Computed values

r2SCAN+rVV10 gives the band of the rock of SiH3 bonded to Si (mixed with the motion of the slab's own bonds; 2 modes per cell) at the reacting site after the step SiH4(g) → SiH3* + H* (at the two atoms of one dimer (bare Si and bare Si)) on clean Si0.5Ge0.5(001)-2×1 (2.5 nm² cell) (remark: the product may have lower forms) a harmonic wave number of the lowest-energy mode in the band of 517 cm^-1 and a maximum harmonic wavenumber among the band's modes of 523 cm^-1. r2SCAN+rVV10 predicts that the band of the Si-H stretch of SiH3 bonded to N (2 modes per cell) at the reacting site after the step N-H* + SiH3(NiPr2) → N-SiH3* + HNiPr2 on (0001)-oriented β-Si3N4 with 6.0 NH2 and 6.0 NH surface species per nm² (1.5 nm² cell) (remark: such values missed their lab check in r2SCAN+rVV10; the product may have lower forms) has a harmonic wave number of the lowest-energy mode in the band of 2178 cm^-1, a maximum harmonic wavenumber among the band's modes of 2206 cm^-1, a harmonic infrared absorption frequency for surface-normal polarisation of 2202 cm^-1 and a harmonic wavenumber ν̃ probed by an in-plane electric field of 2185 cm^-1. r2SCAN+rVV10 gives the band of the C-H stretch of CH3 bonded to N (the higher in wavenumber of 2 such; 2 modes per cell) at the reacting site after the step Ge-H* + SiMe3(NMe2) → Ge-NMe2* + SiHMe3 on H-terminated Ge(100)-(2×1) (one H per dimer atom) (1.3 nm² cell) (remark: the product may have lower forms) a harmonic wave number of the lowest-energy mode in the band of 3005 cm^-1, a maximum harmonic wavenumber among the band's modes of 3015 cm^-1, a harmonic infrared absorption frequency for surface-normal polarisation of 3012 cm^-1 and a harmonic wavenumber ν̃ probed by an in-plane electric field of 3007 cm^-1. r2SCAN+rVV10 gives the band of the antisymmetric C-H stretch of CH3 bonded to Si (6 modes per cell) at the reacting site after the step O-H* + SiMe3(NMe2) → O-SiMe3* + HNMe2 on silicon (100)-(2×1) surface with one OH group and one hydrogen atom per dimer and the groups lined up on one side of the row (1.2 nm² cell) (remark: the product may have lower forms) a harmonic wave number of the lowest-energy mode in the band of 3088 cm^-1 and a maximum harmonic wavenumber among the band's modes of 3108 cm^-1. r2SCAN+rVV10 predicts that the band of the symmetric C-H stretch of CH3 bonded to C (3 modes per cell) at the reacting site after the step AsH2C(CH3)3(g) → AsHC(CH3)3* + H* (at two bonded surface atoms (bare Al and bare As)) on clean AlAs(110) (1.4 nm² cell) (remark: the product may have lower forms) has a harmonic wave number of the lowest-energy mode in the band of 2973 cm^-1, a maximum harmonic wavenumber among the band's modes of 2989 cm^-1, a harmonic infrared absorption frequency for surface-normal polarisation of 2988 cm^-1 and a harmonic wavenumber ν̃ probed by an in-plane electric field of 2979 cm^-1. r2SCAN+rVV10 predicts that the band of the scissor of NH2 bonded to Al (4 modes per cell) at the reacting site before the step N-H* + Hf(NMe2)4 → N-Hf(NMe2)3* + HNMe2 on AlN(10-10) passivated with one NH2 group on every outermost Al and one H atom on every outermost N (0.9 nm² cell) has a harmonic wave number of the lowest-energy mode in the band of 1558 cm^-1 and a maximum harmonic wavenumber among the band's modes of 1586 cm^-1. r2SCAN+rVV10 predicts that the band of the bend of CH bonded to two C and Hf (the 5th highest in wavenumber of 8 such; 2 modes per cell) at the reacting site after the step O-H* + Hf(MeCp)2Me(OMe) → O-Hf(MeCp)2(OMe)* + CH4 on hydroxylated α-Al2O3(0001) surface with 15.3 bridging OH groups per nm² (1.4 nm² cell) (remark: such values missed their lab check in r2SCAN+rVV10; the product may have lower forms) has a harmonic wave number of the lowest-energy mode in the band of 948 cm^-1 and a maximum harmonic wavenumber among the band's modes of 957 cm^-1. r2SCAN+rVV10 predicts that the band of the bend of AsH bonded to three Ga (12 modes per cell) on GaAs(110) passivated with one OH group on every outermost Ga and one H atom on every outermost As (1.4 nm² cell) has a harmonic wave number of the lowest-energy mode in the band of 535 cm^-1 and a maximum harmonic wavenumber among the band's modes of 572 cm^-1. r2SCAN+rVV10 predicts that the band of the umbrella of CH3 bonded to N (mixed with the antisymmetric deformation of CH3 bonded to N; 4 modes per cell) at the reacting site before the step O-H* + O-Hf(NEtMe)3* → (O)2Hf(NEtMe)2* + HNEtMe (earlier: Hf(NEtMe)4 binds at O-H and loses NEtMe as HNEtMe) on amorphous SiO2 with 4.1 OH per nm² (1.5 nm² cell) (remark: such values missed their lab check in r2SCAN+rVV10; one small patch, and a learned potential made the glass) has a harmonic wave number of the lowest-energy mode in the band of 1440 cm^-1 and a maximum harmonic wavenumber among the band's modes of 1451 cm^-1. r2SCAN+rVV10 gives the band of the Ga-F stretch of F bonded to Ga (6 modes per cell) on GaN(10-10), with one F on each top Ga and one H on each top N (1.0 nm² cell) a harmonic wave number of the lowest-energy mode in the band of 631 cm^-1 and a maximum harmonic wavenumber among the band's modes of 663 cm^-1. r2SCAN+rVV10 gives the band of the in-plane vibration of H bonded to three Cu (2 modes per cell) at the reacting site after the step EtSH → SEt* + H* (EtSH dissociates at a bond to H) on bare Cu(111) (0.9 nm² cell) (remark: such values missed their lab check in r2SCAN+rVV10; the product may have lower forms) a harmonic wave number of the lowest-energy mode in the band of 814 cm^-1 and a maximum harmonic wavenumber among the band's modes of 827 cm^-1. r2SCAN+rVV10 gives the band of the bend of OH bonded to three Zn (the higher in wavenumber of 2 such; 4 modes per cell) at the reacting site before the step O-H* + MoO2Cl2 → O-MoO2Cl* + HCl on hydroxylated (0001)-oriented wurtzite ZnO surface with 5.6 × 10¹⁴ bridging OH/cm² (1.1 nm² cell) (remark: such values missed their lab check in r2SCAN+rVV10; the slab has an unscreened polarization field) a harmonic wave number of the lowest-energy mode in the band of 547 cm^-1 and a maximum harmonic wavenumber among the band's modes of 593 cm^-1. r2SCAN+rVV10 predicts that the band of the skeletal bend at Ti bonded to two F and four O (mixed with the symmetric Ti-F stretch of F bonded to two Ti; motion of the slab's own bonds; 3 modes per cell) on fluorinated rutile TiO2(110), with 5.2 terminal F and 5.2 bridging F per nm² (1.1 nm² cell) (remark: such values missed their lab check in r2SCAN+rVV10; one of several forms of this termination; less sure, as it couples to atoms that were held) has a harmonic wave number of the lowest-energy mode in the band of 513 cm^-1 and a maximum harmonic wavenumber among the band's modes of 546 cm^-1. r2SCAN+rVV10 predicts that the band of the antisymmetric Mo-O stretch of O bonded to Hf and Mo (mixed with the bend of OH bonded to two Hf; 3 modes per cell) at the reacting site after the step O-H* + MoO2Cl2 → O-MoO2Cl* + HCl on hydroxylated m-HfO2(-111) with 2.3 terminal and 2.3 bridging OH groups per nm² (1.3 nm² cell) (remark: such values missed their lab check in r2SCAN+rVV10; the product may have lower forms) has a harmonic wave number of the lowest-energy mode in the band of 804 cm^-1, a maximum harmonic wavenumber among the band's modes of 833 cm^-1 and a harmonic infrared absorption frequency for surface-normal polarisation of 824 cm^-1. r2SCAN+rVV10 predicts that the band of the antisymmetric Hf-Cl stretch of Cl bonded to Hf (2 modes per cell) at the reacting site after the step HfCl4 → HfCl3* + Cl* on pristine Al(111) (1.1 nm² cell) (remark: such values missed their lab check in r2SCAN+rVV10; the product may have lower forms) has a harmonic wave number of the lowest-energy mode in the band of 357 cm^-1 and a maximum harmonic wavenumber among the band's modes of 361 cm^-1.